m-HfO$_2$, Ba$_\text{Hf}$–F$_\text{O}$ complex, charge 0, spin 1/2, on the O site with 3 Hf at a mean 2.08 Å, about C1 symmetry, nucleus: Hf with 8 O at 2.04 to 2.88 Å, 2.16 Å from the atom with the most spin
functional: HSE06
remark: this charge is never the stable one; the isotropic part lacks core polarization
A$_{iso}$(¹⁷⁷Hf): -9.85 MHz
¹⁷⁷Hf dipolar HFC A$_{dip}$ (A∥ = A$_{iso}$ + 2A_dip): -0.52 MHz

ordered Hf$_{0.5}$Zr$_{0.5}$O$_2$ (space group Pc), W$_\text{Hf}$–V$_\text{Hf}$ complex, polar orthorhombic phase, Hf and Zr in alternate (001) planes, charge -3, spin 1/2, about C1 symmetry, nucleus: Hf with 7 O at 2.07 to 2.21 Å, 3.75 Å from the atom with the most spin
functional: PBEsol on HSE06 geometries
remark: hardly checked against measurements for such a metal; the isotropic part lacks core polarization
A$_{iso}$(¹⁷⁷Hf): 2.21 MHz
¹⁷⁷Hf dipolar HFC A$_{dip}$ (A∥ = A$_{iso}$ + 2A_dip): 0.30 MHz